With r²SCAN+D3(BJ)-ATM, we obtain for a neutral Mg-site vacancy (VMg) (site 2 of 3) in CaMg$_5$Sc$_4$ [P4/mmm] (simulation box of 40 atoms) a density of states within about 0.4 eV of the Fermi energy of 0.993 states/eV per atom. With DFT-r2SCAN, we obtain for BaScV$_2$O$_8$ [P$\bar{3}$m1] a density of states within about 0.4 eV of the Fermi energy of 0.530 states/eV per atom, a near-E$_F$ spin polarization of -51.84 % and a largest single-site spin moment (m$_{max}$) of 0.147 μ_B. Calculations on a Ga dopant on an Al site (GaAl) in Ag$_7$Al [Fm$\bar{3}$m] (1-in-4 replacement) with DFT-r2SCAN (remark: doubtful) yield a density of states within about 0.4 eV of the Fermi energy of 0.231 states/eV per atom. With optB86b-vdW, we obtain for ZrAuAl2 [P4/mmm] a density of states within about 0.4 eV of the Fermi energy of 0.406 states/eV per atom. Calculations on a Fe dopant on an In site (FeIn) in Sc$_2$InSe [P6$_3$/mmc] (1-in-8 replacement) with r²SCAN+rVV10 yield a density of states within about 0.4 eV of the Fermi energy of 0.531 states/eV per atom, a near-E$_F$ spin polarization of 1.14 %, a total magnetic moment per cell of 0.427 μ_B and a largest single-site spin moment (m$_{max}$) of 2.707 μ_B. Calculations on CsCl-type RhIn [Pm$\bar{3}$m] with TPSS yield a density of states within about 0.4 eV of the Fermi energy of 0.503 states/eV per atom. Calculations on MgScNb$_2$N$_4$ [P2/m] with DFT-PBEsol yield a density of states within about 0.4 eV of the Fermi energy of 0.342 states/eV per atom. With r²SCAN+D3(BJ), we obtain for Ta3TeS [Cmcm] a density of states within about 0.4 eV of the Fermi energy of 0.574 states/eV per atom and a Ta$_3$Te$_2$–Ta$_3$S$_2$ mixing energy (I4/mmm endmembers as reference) of -7.233 meV atom⁻¹.